First-principles data

* tetragonal Sr₂MgSn₈ (space group P4/mmm): r²SCAN lightness (L*) 92, color coordinate a* 0.00, color parameter b* 3, CIELAB chroma 3
* PuHI2 (space group R3m): HSE06 computed band gap 2.82 eV